DFT results

HSE06 ΔSCF on r²SCAN+rVV10 geometries run on a-Si3N4 with 4.3 NH2 sites and 4.3 NH sites per nm² of surface, surface N atom (bonded to H and Si, and to O of the adsorbate; 0.5 Å below the adsorbate-free surface's top heavy atom) beside reacted O2 (split into O (on N) and O (on Si)), coverage 0.86 per nm² (remark: its lab check passed, but had no case like this; one small patch, and a learned potential made the glass; the surface is metastable, as it has a lower form; other products may be lower; less sure, as electrons probably drifted into a level that the hole pulls down) finished: core-level N 1s binding energy (from the vacuum level of the adsorbate-free surface, calibrated to one measured line) = 403.62 eV, core-level N 1s binding-energy shift (relative to the substrate's own line) = 2.54 eV